Calculated properties

splitting of CH3CH* into co-products CH3* and CH* on the (110) face of molybdenum / rev-vdW-DF2 / transition-state C–C bond length for the bond being broken 2.08 angstrom / imaginary frequency of the transition state (magnitude, rigid slab) 479 cm-1 / net Bader charge of the adsorbate at the transition state -0.93 e / ZPE correction to Ea,fwd -0.07 eV